## H at the symmetric Σ11 (113)[11̄0] tilt GB in face-centered cubic Cu, interstitial solute, 3.14×10¹⁴ atoms/cm²
r²SCAN results
nearest-neighbor H-Cu distance (shortest): 1.78 angstrom
Q_Bader of solute H: -0.28 e
dilation normal to the GB plane relative to the clean GB: 0.05 angstrom